Crystal, Case, Theory, Remark, ΔE_mix vs. isostructural 2D HfZrSe4 and 2D HfZrS4 [meV atom⁻¹]
Hf2Zr2Se5S3, sheet, PBEsol, -, 1.667
Hf2Zr2Se3S5, sheet, PBE, doubtful: it includes the strain energy of another functional's geometry, 1.204